Simulation summary

rhombohedral cadmium metastannate by r2SCAN meta-GGA -> n-type DOS effective mass 0.21 m_e, effective density of states in the conduction band at 300 K 2.4e+18 per cm³, CB1–CB2 separation 4.47 eV, hole effective mass 3.8 m_e, m_dh* 15 m_e, N_V (300 K) 1.4e+21 per cm³
NiCu [P4/nmm] by r2SCAN meta-GGA -> density of states at the Fermi level 0.68 per eV per atom
monoclinic CsEuVS₄ [No. 11] by r²SCAN+rVV10 -> DOS-weighted average of E − E_VBM over occupied V 3d states -3.69 eV, sulfur 3p occupation number per atom 4.6, DOS-weighted average of E − E_VBM over occupied S 3p states -3.27 eV
cubic Nb₆RuAu [No. 200] by r2SCAN meta-GGA -> L* (CIELAB colour) 86, redness (a*) 0.00, colour coordinate b* 2, C* 2